{"formula": "rhombohedral ordered Rb0.5Na0.5HgBr3", "sg": "R-3, #148", "case": "(11-20) face, 3.6 Å slab", "xc": "r²SCAN", "remark": "doubtful: the cells may differ in a second way, such as a distortion that only some of them made, so their differences needn't come from the stated change", "electron affinity [eV]": 3.4}
{"formula": "Pb4SnSSe4", "sg": "R3m", "xc": "PET-MAD-S 1.6 (machine-learned potential)", "remark": "without LO-TO splitting", "highest optical phonon frequency at Γ [cm⁻¹]": 210}